Computed values

Crystal & Space group & Case & Theory & Remark & Result & observed \\
\hline
triclinic K2GeSe3 & P-1, No. 2 & P incorporated on the Se sublattice (site 1 of 3), substituted fraction x = 1/18 & PBEsol0 & - & computed widest gap near the Fermi level 2.003 eV; computed gap between filled and empty levels 2.003 eV; net spin moment of the cell 1 μB; largest spin moment on one atom 0.419 μB & - \\
orthorhombic GaCd2AgS4 & Pmn21, No. 31 & - & HISS & - & computed widest gap near the Fermi level 2.720 eV; computed gap between filled and empty levels 2.720 eV & optical gap 2.15 eV (orthorhombic, 300 K) \\
tetragonal Ti3GeO8 & P-4m2, No. 115 & neutral vacant O site (site 2 of 4), 48-site supercell & HSE06 & - & computed widest gap near the Fermi level 2.999 eV; computed gap between filled and empty levels 0.416 eV; largest spin moment on one atom 0.001 μB & - \\
tetragonal Al4InP5 & I-4m2, No. 119 & Ge incorporated on the In sublattice, substituted fraction x = 1/5 & HSE06 & - & computed widest gap near the Fermi level 2.188 eV; computed gap between filled and empty levels 0.000 eV & - \\
monoclinic Al3Ga5As7Sb & Pm, No. 6 & - & HSE06 & - & computed widest gap near the Fermi level 1.168 eV; computed gap between filled and empty levels 1.168 eV & - \\
K2FeC4O4 & Fddd & Re substituting for Fe, 1 in 4 & HSE06 & - & computed widest gap near the Fermi level 2.127 eV; computed gap between filled and empty levels 0.855 eV; net spin moment of the cell 1 μB; largest spin moment on one atom 0.106 μB & - \\
rhombohedral CdCN2 (cadmium carbodiimide) & R-3m, No. 166 & Ge incorporated on the N sublattice, 6.25% Ge doping & HSE06 & doubtful: the cells may be in different spin or electronic states, so their differences needn't come from the stated change & computed widest gap near the Fermi level 1.395 eV; computed gap between filled and empty levels 0.000 eV & - \\
monoclinic RhCuCa3O6 & C2/c, No. 15 & neutral O self-interstitial, 44-site supercell & PBEsol & doubtful: the moment doesn't fit the electron count, so bands are partly filled on this k-mesh & computed widest gap near the Fermi level 1.554 eV; computed gap between filled and empty levels 0.000 eV & - \\
monoclinic Ag2K3RbSb2 & Pm, No. 6 & neutral vacant K site (site 3 of 3), 32-site supercell & TPSSh & - & computed widest gap near the Fermi level 1.284 eV; largest spin moment on one atom 0.124 μB & - \\
rhombohedral Ga2MgTe4 & R-3m, No. 166 & neutral antisite Mg on the Te sublattice (4-fold site), 28-site supercell & HSE06+D3(BJ) & - & computed widest gap near the Fermi level 0.461 eV; computed gap between filled and empty levels 0.000 eV & - \\
monoclinic Ga6NP2As3 & C2, No. 5 & neutral antisite As on the P sublattice (site 2 of 2), 36-site supercell & HSE06 & - & computed widest gap near the Fermi level 1.127 eV; computed gap between filled and empty levels 1.127 eV & - \\
Rb2LiAsO4 & P21 & Ba substituting for Rb (7-fold site), 1 in 8 & HISS & - & computed widest gap near the Fermi level 2.803 eV; computed gap between filled and empty levels 2.286 eV; net spin moment of the cell 1 μB; largest spin moment on one atom 0.241 μB & - \\
orthorhombic CdPb5S3Se3 & Pmm2, No. 25 & neutral vacant Pb site (site 4 of 5), 24-site supercell & HSE06 & - & computed widest gap near the Fermi level 0.889 eV; computed gap between filled and empty levels 0.000 eV & - \\
triclinic H8CdC4N6S4 & P-1, No. 2 & neutral vacant C site (2-fold site), 46-site supercell & B1WC & - & computed widest gap near the Fermi level 2.396 eV; computed gap between filled and empty levels 2.396 eV; net spin moment of the cell 2 μB; largest spin moment on one atom 0.680 μB & - \\
trigonal OsSr2O6 & P-3, No. 147 & - & WC & - & computed widest gap near the Fermi level 0.979 eV; computed gap between filled and empty levels 0.979 eV & - \\
trigonal AlGa5P3As3 & P3m1, No. 156 & - & LDA & - & computed widest gap near the Fermi level 0.721 eV; computed gap between filled and empty levels 0.721 eV & - \\
trigonal MoY2Ba3O9 & P-3m1, No. 164 & neutral vacant O site (6-fold site), 30-site supercell & HSE06 & - & computed widest gap near the Fermi level 1.605 eV; computed gap between filled and empty levels 0.150 eV; net spin moment of the cell 2 μB; largest spin moment on one atom 0.747 μB & - \\
monoclinic Cd8Se3Te5 & Cm, No. 8 & - & DD-PBE0 & - & computed widest gap near the Fermi level 1.050 eV; computed gap between filled and empty levels 1.050 eV & - \\
LaMoO4F & C2/m & P substituting for O (site 1 of 3), 1 in 16 & PBEsol & - & computed widest gap near the Fermi level 1.249 eV; computed gap between filled and empty levels 0.499 eV & - \\
Zr2TiGeO8 & Cmm2 & neutral Ge-on-Zr antisite (site 1 of 2), 24-atom cell & vdW-DF & - & computed widest gap near the Fermi level 2.064 eV; computed gap between filled and empty levels 2.064 eV & - \\
triclinic Bi2Sb4Se4Te5 & P1, No. 1 & neutral antisite Se on the Sb sublattice (site 2 of 4), 30-site supercell & r²SCAN+D3(BJ) & - & computed widest gap near the Fermi level 0.423 eV; computed gap between filled and empty levels 0.000 eV & - \\
KH4F5 & C2/c & - & PBEsol & doubtful: it relaxed to a cell whose proportions differ from the given one's by over 8% & computed widest gap near the Fermi level 7.538 eV; computed gap between filled and empty levels 7.538 eV & - \\
trigonal AgPt2Se3 & P-3m1, No. 164 & neutral antisite Se on the Pt sublattice (6-fold site), 36-site supercell & SOGGA11-X & - & computed widest gap near the Fermi level 1.634 eV; computed gap between filled and empty levels 1.634 eV & - \\
orthorhombic NbZrO4F & P2221, No. 17 & N incorporated on the O sublattice (next to 1 Nb), substituted fraction x = 1/16 & DD-PBE0 & doubtful & computed widest gap near the Fermi level 2.827 eV & - \\